CaZnIn5 (space group P4/mmm); HSEsol; N(E) within ~0.4 eV of EF 0.355 states/eV per atom
Fe3Si (space group Fm-3m), Na substituting for Fe (next to 4 Fe and 4 Si), 1 in 24; r2SCAN+rVV10; N(E) within ~0.4 eV of EF 0.635 states/eV per atom; spin polarization near the Fermi level -38.04 %; net spin magnetic moment per cell 51.86 Bohr magnetons; largest on-site spin moment 2.705 Bohr magnetons
NbW₃CN₃ (space group Cm); DFT-PBEsol; N(E) within ~0.4 eV of EF 0.354 states/eV per atom
ScAl₂Si (space group P4/mmm), substitutional tin impurity at the aluminum site (Sn_{Al}), 1/16 substitution; r2SCAN+SOC; N(E) within ~0.4 eV of EF 0.370 states/eV per atom
L12 NbRh₃; SCAN; N(E) within ~0.4 eV of EF 0.548 states/eV per atom
CoNi₂AgAl₄ (space group P4/mmm), neutral nickel vacancy (V_{Ni}), 32 atoms per supercell; hybrid DFT (HSE06); N(E) within ~0.4 eV of EF 0.216 states/eV per atom; spin polarization near the Fermi level -8.57 %; net spin magnetic moment per cell 5.917 Bohr magnetons; largest on-site spin moment 1.448 Bohr magnetons
CrTiTaC₃ (space group Cm); HSEsol (remark: doubtful); N(E) within ~0.4 eV of EF 0.106 states/eV per atom; largest on-site spin moment 2.289 Bohr magnetons
TiTaN (space group P3m1), substitutional zirconium impurity at the titanium site (Zr_{Ti}), 25% Zr doping; SCAN; N(E) within ~0.4 eV of EF 0.306 states/eV per atom
MoB₃ (space group R3̄m), substitutional aluminum impurity at the boron site (Al_{B}), 1/24 substitution; r2SCAN+D3(BJ); N(E) within ~0.4 eV of EF 0.132 states/eV per atom
La3Pt2AuIn3 (space group P-62m); hybrid DFT (HSE06); N(E) within ~0.4 eV of EF 0.514 states/eV per atom
Pd₁₃Al₉ (space group P3̄m1), substitutional platinum impurity at the palladium site (Pt_{Pd}) (site 1 of 4), 1/26 substitution; DFT (r2SCAN); N(E) within ~0.4 eV of EF 0.297 states/eV per atom
PtPb₃Bi (space group P4₂/mnm), substitutional indium impurity at the bismuth site (In_{Bi}), 1/8 substitution; revTPSS; N(E) within ~0.4 eV of EF 0.425 states/eV per atom
MgAgSn (space group F4̄3m), neutral antisite magnesium on the silver sublattice (Mg_{Ag}), 24 atoms per supercell; BEEF-vdW; N(E) within ~0.4 eV of EF 0.367 states/eV per atom
V₃Cr₄ (space group R3m), substitutional manganese impurity at the vanadium site (Mn_{V}) (site 1 of 3), 1/12 substitution; hybrid DFT (HSE06); N(E) within ~0.4 eV of EF 0.501 states/eV per atom
Mg₁₅Sb (space group P6̄m2); MN15-L; N(E) within ~0.4 eV of EF 0.365 states/eV per atom
ScZrRuAg (space group P4mm), neutral ruthenium vacancy (V_{Ru}), 32 atoms per supercell; hybrid DFT (HSE06); N(E) within ~0.4 eV of EF 0.600 states/eV per atom